4H-SiC (P63mc), F on C's site next to interstitial O, 4H polytype, charge 0, spin 1/2, on the quasi-cubic site of C, about Cs symmetry, nucleus: Si with 1 F at 1.77 Å and 3 C at 1.84 to 1.85 Å, with the most spin, mean of 2 alike | r2SCAN on HSE06 geometries (remark: probably depends on the cell's size; the isotropic part lacks core polarization) | ²⁹Si isotropic hyperfine coupling constant: -68.8 MHz | anisotropic HF interaction constant b for ²⁹Si (defined by A∥ = a + 2b): -20.3 MHz
beta-silicon nitride, Ti at an interstitial site (Ti<sub>i</sub>), charge 0, spin 1, about Ci symmetry, nucleus: Si with 4 N at 1.72 to 1.75 Å, 2.8 Å from the atom with the most spin, mean of 2 alike | DD-PBE0 on HSE06 geometries (remark: this charge is never the stable one; the isotropic part lacks core polarization) | ²⁹Si isotropic hyperfine coupling constant: -0.56 MHz | anisotropic HF interaction constant b for ²⁹Si (defined by A∥ = a + 2b): -1.17 MHz